Simulation summary

* 4H-SiC [P6_3mc], complex of F on the C site and B on the Si site, 4H polytype, charge +1, spin 1/2, on the hexagonal site of Si and the quasi-cubic site of C, about C1 symmetry, nucleus: Si with 4 C at 1.89 to 1.92 Å, 3.11 Å from the atom with the most spin: PBEsol on HSE06 geometries (remark: this charge is never the stable one) site spin magnetisation (Voronoi-cell integration) 0.018 electrons
* bixbyite Y2O3, complex of an O-site vacancy and Si on the Y site, charge 0, spin 1/2, on the Y site with 6 O at a mean 2.28 Å, about C1 symmetry, nucleus: Y with 5 O at 2.17 to 2.33 Å, 3.95 Å from the atom with the most spin: PBEsol on HSE06 geometries (remark: this charge is never the stable one) site spin magnetisation (Voronoi-cell integration) 0.085 electrons
* ferroelectric orthorhombic HfO2, complex of N on the O site and Al on the Hf site, charge +3, spin 1/2, on the O site with 3 Hf at a mean 2.10 Å, about C1 symmetry, nucleus: Hf with 7 O at 2.09 to 2.25 Å, 3.17 Å from the atom with the most spin: PBEsol on HSE06 geometries (remark: the electron may be partly the host's own) site spin magnetisation (Voronoi-cell integration) 0.006 electrons
* zinc-blende GaP [F-43m], O on P's site next to Zn on Ga's site, charge -1, spin 1/2, about Cs symmetry, nucleus: Ga with 3 P at 2.38 to 2.39 Å, with the most spin: HSE06 (remark: this charge is never the stable one) site spin magnetisation (Voronoi-cell integration) 0.386 electrons, s contribution to the site's PAW-sphere spin magnetisation 0.139 electrons, site-projected net spin of p character (PAW sphere) 0.184 electrons, Nd↑ − Nd↓ in the atom's PAW sphere -0.003 electrons
* HfZrO4 [Pc], Si on Hf's site next to interstitial O, polar orthorhombic phase, Hf and Zr in alternate (001) planes, charge +1, spin 1/2, about C1 symmetry, nucleus: Hf with 7 O at 2.02 to 2.28 Å, 3.1 Å from the atom with the most spin: PBEsol on HSE06 geometries (remark: this charge is never the stable one) site spin magnetisation (Voronoi-cell integration) 0.011 electrons
* zircon-type HfSiO4, complex of Ti on the Hf site and P on the Si site, charge -1, spin 1, about Cs symmetry, nucleus: Hf with 8 O at 2.12 to 2.31 Å, 3.6 Å from the atom with the most spin: DD-PBE0 on HSE06 geometries site spin magnetisation (Voronoi-cell integration) 0.005 electrons
* diamond cubic Si [Fd-3m], complex of F at an interstitial site and a substitutional S impurity, charge 0, spin 1/2, about Cs symmetry, nucleus: Si with 1 S at 2.31 Å and 3 Si at 2.33 to 2.36 Å, 3.96 Å from the atom with the most spin: PBEsol on HSE06 geometries (remark: probably depends on the cell's size; sensitive to the k-mesh) site spin magnetisation (Voronoi-cell integration) 0.048 electrons
* wurtzite ZnO [P63mc], Ag on Zn's site next to Al on Zn's site, charge +1, spin 1/2, about C1 symmetry, nucleus: Zn with 4 O at 1.96 to 1.98 Å, 3.15 Å from the atom with the most spin: DD-PBE0 on HSE06 geometries site spin magnetisation (Voronoi-cell integration) 0.009 electrons
* alpha-quartz SiO2 [P3_221], complex of Sn on the Si site and Al on the Si site, charge 0, spin 1/2, about C1 symmetry, nucleus: Si with 4 O at 1.60 to 1.62 Å, 4.62 Å from the atom with the most spin: r²SCAN on HSE06 geometries (remark: HSE06, which gave the structure, may spread the hole too far) site spin magnetisation (Voronoi-cell integration) 0.000 electrons
* zinc-blende Si0.5Ge0.5, Ni on the Si site, an ordered alloy, charge -2, spin 1, about C3v symmetry, nucleus: Si with 4 Ge at 2.38 to 2.41 Å, 4.02 Å from the atom with the most spin, mean of 3 alike: HSE06 site spin magnetisation (Voronoi-cell integration) 0.001 electrons, s contribution to the site's PAW-sphere spin magnetisation -0.001 electrons, site-projected net spin of p character (PAW sphere) -0.002 electrons, Nd↑ − Nd↓ in the atom's PAW sphere 0.001 electrons
* monoclinic ZrO2, complex of Sr on the Zr site and Ge on the Zr site, charge -1, spin 1/2, about C1 symmetry, nucleus: Zr with 7 O at 2.07 to 2.21 Å, 2.16 Å from the atom with the most spin: PBEsol on HSE06 geometries (remark: this charge is never the stable one) site spin magnetisation (Voronoi-cell integration) -0.004 electrons
* beta-Si3N4 [P63/m], P on Si's site next to Ti on Si's site, charge -2, spin 1/2, about C1 symmetry, nucleus: Si with 4 N at 1.68 to 1.75 Å, 3.1 Å from the atom with the most spin, the lower in isotropic coupling's size of 2 such: DD-PBE0 on HSE06 geometries site spin magnetisation (Voronoi-cell integration) 0.011 electrons
* α-Al2O3, vanadium on the Al site, charge 0, spin 1, about C3 symmetry, nucleus: V with 6 O at 1.94 to 2.03 Å, part of the defect and with the most spin: PBEsol on HSE06 geometries site spin magnetisation (Voronoi-cell integration) 1.783 electrons
* cubic GaAs, complex of a Ga-site vacancy and S on the As site, charge 0, spin 1, about Cs symmetry, nucleus: Ga with 4 As at 2.46 to 2.48 Å, 4.5 Å from the atom with the most spin, mean of 2 alike: PBEsol on HSE06 geometries (remark: the ground state is unsure) site spin magnetisation (Voronoi-cell integration) 0.028 electrons
* wurtzite AlN, complex of S on the N site and Hf on the Al site, charge 0, spin 1, about C3v symmetry, nucleus: Hf with 4 N at 2.10 to 2.45 Å and 1 S at 2.40 Å, part of the defect and with the most spin: HSE06 site spin magnetisation (Voronoi-cell integration) 0.907 electrons, s contribution to the site's PAW-sphere spin magnetisation 0.004 electrons, site-projected net spin of p character (PAW sphere) 0.005 electrons, Nd↑ − Nd↓ in the atom's PAW sphere 0.738 electrons
* hexagonal La2O3 [P-3m1], Ge on La's site next to Si on La's site, charge +1, spin 1/2, about C1 symmetry, nucleus: La with 7 O at 2.33 to 2.76 Å, 3.44 Å from the atom with the most spin, mean of 2 alike: DD-PBE0 on HSE06 geometries (remark: this charge is never the stable one) site spin magnetisation (Voronoi-cell integration) 0.003 electrons